At the hybrid DFT (HSE06) level, N-vacancy defect near the interface between SiO₂ and GaN(11̄00) (distance from interface 2 into GaN = 3.4 Å, 4 bonds to Ga) (remark: one site in one model; this method missed its lab check) shows a vertical level above valence band of GaN (charge 0 to -1) of 3.85 eV, a relaxation energy after the vertical transition (charge 0 to -1) of 0.78 eV, a vertical level above valence band of GaN (charge -1 to 0) of 2.26 eV, a relaxation energy after the vertical transition (charge -1 to 0) of 0.81 eV and a mass-weighted displacement ΔQ between the charge states (0/-1) of 3.4 amu^½ Å.
According to hybrid DFT (HSE06), a near-interface H_i at the GaN(0001)/Al₂O₃ interface (in GaN, 2.5 Å from the Ga-face GaN(0001)/Al₂O₃ interface (no. 1), bonded to 1 N for q = +1 and 2 Ga for q = -1) (remark: one site in one model; one charge is only metastable; its depth differs with its charge; this method missed its lab check; includes rebonding) has a vertical level above valence band of GaN (charge 0 to +1) of -0.29 eV, a relaxation energy after the vertical transition (charge 0 to +1) of 4.62 eV and a mass-weighted displacement ΔQ between the charge states (+1/0) of 9.8 amu^½ Å.
According to hybrid DFT (HSE06), an N dangling bond (backed by three Ga) near the interface of Si3N4 on the polar faces of GaN (1.0 Å into the GaN from interface 2, the N face, (000-1), of GaN against Si3N4) (remark: one site in one model; this method failed its lab check on Si and SiC) has a vertical level above valence band of GaN (charge 0 to -1) of 2.06 eV, a relaxation energy after the vertical transition (charge 0 to -1) of 0.74 eV, a vertical level above valence band of GaN (charge -1 to 0) of 0.67 eV, a relaxation energy after the vertical transition (charge -1 to 0) of 0.66 eV and a mass-weighted displacement ΔQ between the charge states (0/-1) of 2.0 amu^½ Å.